First-principles data

Crystal & Space group & Functional & Remark & Result \\
\hline
Al$_3$Ga$_2$Eu$_3$ & No. 194 & PBE+U & - & lattice parameter a 5.685 Å; c-axis lattice parameter 14.15 Å \\
Be$_2$Li$_2$CTe & No. 99 & PET-OMat-S (machine-learned potential) & doubtful: it relaxed to a cell whose proportions differ from the given one's by over 8% & cell volume per atom 13 Å^3/atom \\